Simulation summary

Pt2LaB (space group P6222, #180), r2SCAN lattice parameters and atomic positions
functional: LAK + Boltzmann transport with a constant mean free path
remark: the same calculation in r2SCAN missed its lab check
apparent carrier density from the size of the mean Hall coefficient at 295 K: 1.06 ×10²² cm⁻³
Hall mobility at 295 K per nm of mean free path: 1.99 cm²/(V s)

Cu6TlS4 (space group I4/mmm, #139), r2SCAN lattice parameters and atomic positions
functional: PBEsol + Boltzmann transport with a constant mean free path
remark: the same calculation in r2SCAN missed its lab check; so anisotropic that a polycrystal's value can lie far from the mean
apparent carrier density from the size of the mean Hall coefficient at 295 K: 0.871 ×10²² cm⁻³
Hall mobility at 295 K per nm of mean free path: 2.01 cm²/(V s)

Ca5Ir (space group Pnma), r2SCAN structure, axes c < a < b
functional: PBEsol + Boltzmann transport with a constant mean free path
remark: the same calculation in r2SCAN missed its lab check
apparent carrier density from the size of the mean Hall coefficient at 295 K: 0.975 ×10²² cm⁻³
Hall mobility at 295 K per nm of mean free path: 2.05 cm²/(V s)

Cu8BaP4 (space group I4/m, #87), r2SCAN lattice parameters and atomic positions
functional: r²SCAN + Boltzmann transport with a constant mean free path
remark: this method missed its lab check; so anisotropic that a polycrystal's value can lie far from the mean
apparent carrier density from the size of the mean Hall coefficient at 295 K: 1.72 ×10²² cm⁻³
Hall mobility at 295 K per nm of mean free path: 1.73 cm²/(V s)